First-principles data

sphalerite SeZn, V_{Zn}-In_{Zn} associate, charge -1, atom: Se with 3 Zn at 2.38 to 2.39 Å, 2.3 Å from the defect
functional: HSE06 ΔSCF on r2SCAN geometries
remark: such values missed their lab check, which had only other elements
core-level Se 3d binding-energy shift (relative to the perfect crystal): -1.13 eV

amorphous HfO2 on monolayer WSe2, Se atom (bonded to 1 O at 1.72 Å and 3 W at 2.49 to 2.54 Å; 1.7 Å from the defect's centre; 1.4 Å into the monolayer WSe2 from the interface) at an O dangling bond (backed by one Hf) (charge +1; 0.3 Å into the amorphous HfO2 from the interface) in a stack
functional: r2SCAN ΔSCF on HSE06+D3(BJ) geometries
remark: atoms' shifts narrowly missed their lab check; one small model of the interface; includes a wider rearrangement of the stack; atoms move off their sites
core-level Se 3d binding-energy shift (relative to the same atom without the defect): 2.13 eV